Simulation summary

hybrid DFT (HSE06) gives near-interface Al_In plus H in an a-HfO2/a-In3GaZn2O8 stack (d_int = 1.5 Å (in a-In3GaZn2O8, from interface #1)) (remark: one site in one model; shallow levels aren't counted; the passivant doesn't stay bonded at the defect; includes a wider rearrangement of the stack; its depth differs with its charge) a stable charge state q at EF = EV (amorphous In3GaZn2O8) of 3 e and a stable charge state with the Fermi level at the conduction band minimum of a-In3GaZn2O8 of 1 e. DFT (r2SCAN) predicts that an O vacancy with added 2 H near the interface of amorphous Al2O3 on amorphous In3GaZn2O8 (0.4 Å into the amorphous Al2O3 from interface 2) (remark: one site in one model; shallow levels aren't counted; the passivant doesn't stay bonded at the defect; the defect moves or rebonds away from this site; includes a wider rearrangement of the stack; its depth differs with its charge) has a stable charge state q at EF = EV (amorphous In3GaZn2O8) of 4 e and a stable charge state with the Fermi level at the conduction band minimum of a-In3GaZn2O8 of 2 e.